Computed values

Within PBEsol+D3(BJ), In3Al3Rb4 (space group Imm2, orthorhombic) (remark: doubtful: it includes the strain energy of another functional's geometry) is found to have a ΔH_mix relative to Rb2In3 (I4/mmm) and Rb2Al3 (I4/mmm) of 39.88 meV per atom.
Within HSE06, InAl5Rb4 (space group Imm2, orthorhombic) (remark: doubtful: the cell and its end members may not have kept one structure) is found to have a ΔH_mix relative to Rb2In3 (I4/mmm) and Rb2Al3 (I4/mmm) of 15.35 meV per atom.